DFT results

Compound; Space group; System; Method; Remark; Result
Mo3S2Se4; Cm; sheet, 1-layer slab; LDA; -; calculated smallest direct gap 1.532 eV
MgLaCuZn; F-43m; calcium atom occupying a magnesium lattice site (CaMg), on 1 of 8 sublattice sites; r²SCAN; doubtful; substitution energy 0.27 eV
ordered Mg0.4Zn0.6Te; I-4m2; -; r²SCAN; -; calculated smallest direct gap 2.054 eV
ZrCuGe2; P4/nmm; palladium atom occupying a copper lattice site (PdCu), on 1 of 8 sublattice sites; HSE06; -; substitution energy -0.54 eV
Ca8Sb5Te; I-4; arsenic atom occupying an antimony lattice site (AsSb) (site 1 of 2), on 1 of 10 sublattice sites; r²SCAN; -; substitution energy -0.24 eV
RuAsSe; P2_1; -; HSE06; -; "calculated widest gap near the Fermi level 1.695 eV; calculated gap between filled and empty levels 1.695 eV"
LaIn2S4; Cmmm; -; WC; -; density of states within about 0.4 eV of the Fermi level 0.163 states/eV per atom
Y8C4Bi; C2/m; -; r2SCAN+D3(BJ)-ATM+SOC; -; density of states within about 0.4 eV of the Fermi level 0.686 states/eV per atom
TiTaAlN (11-20); P-6m2; 6.0 Å slab; r2SCAN+SOC; -; work function 3.58 eV
TaVSi (001); Pnma; 7.8 Å slab; HSE06; -; density of states within about 0.2 eV of the Fermi level 0.427 states/eV per atom
In2Se; P6_3/mmc; neutral selenium vacancy (VSe), 24-atom simulation cell; r2SCAN+SOC; -; density of states within about 0.4 eV of the Fermi level 0.321 states/eV per atom
ordered ZnS0.375Te0.625; Pm; -; PBEsol+D3(BJ); -; "calculated widest gap near the Fermi level 0.445 eV; calculated gap between filled and empty levels 0.445 eV"
Ir4Sb3AsTe4; P1; -; HSE06; -; calculated band gap 1.14 eV
FeNi5 (110); P4/mmm; 3.5 Å slab; HSE06; -; "density of states within about 0.2 eV of the Fermi level 0.185 states/eV per atom; spin polarisation near the Fermi level 17.77 %; largest spin moment on one atom 3.375 μB"
epsilon-Fe5Al8; -; osmium atom occupying an iron lattice site (OsFe) (13-fold site), on 1 of 10 sublattice sites; MS-PBEl; doubtful; net spin moment of the cell 15.81 μB
Pd3AsSe (100); C2/m; 15.3 Å slab; OFR2; doubtful: it includes the strain energy of another functional's geometry; surface energy 0.60 J/m2
Bi3AsSe3; P21/m; -; MACE-MPA-0+D3(BJ) (machine-learned potential); -; "shear modulus (Hill average) 16.96 GPa; Young's modulus (Hill average) 44.64 GPa; Poisson's ratio (Hill average) 0.316; longitudinal speed of sound in a polycrystal 2.871 km/s; transverse speed of sound in a polycrystal 1.488 km/s; elastic Debye temperature 161.2 K"
Zr2CoS4; Cm; phosphorus atom occupying a sulfur lattice site (PS) (site 4 of 4), doped with 5% phosphorus; r2SCAN+rVV10; -; "density of states within about 0.4 eV of the Fermi level 0.223 states/eV per atom; spin polarisation near the Fermi level -62.82 %; net spin moment of the cell 6.025 μB; largest spin moment on one atom 1.707 μB"
AuZn2Ga (110); P4/mmm; 9.8 Å slab; r²SCAN; -; density of states within about 0.2 eV of the Fermi level 0.233 states/eV per atom
Hf2ZrNbN4 (100); I-4m2; 4.5 Å slab; HSE06; -; density of states within about 0.2 eV of the Fermi level 0.331 states/eV per atom
Ra2Sn (111); Fm-3m; 9.8 Å slab; r2SCAN+SOC; -; ionization energy 2.12 eV
K2PtTe2; C2/m; antimony atom occupying a tellurium lattice site (SbTe), on 1 of 14 sublattice sites; mBEEF; -; "calculated widest gap near the Fermi level 0.513 eV; calculated gap between filled and empty levels 0.513 eV"
NaAuSe2; P2_1/c; neutral helium interstitial (He_i), 32-atom simulation cell; r²SCAN; -; largest shift of a host atom 0.305 Å
ordered Mg0.75Zn0.25O; P-43m; nitrogen atom occupying an oxygen lattice site (NO), on 1 of 16 sublattice sites; r²SCAN; -; "lattice constant a 4.567 Å; mean distance from the doped site to its 4 nearest neighbours 2.022 Å; change in volume per atom 0.785 %"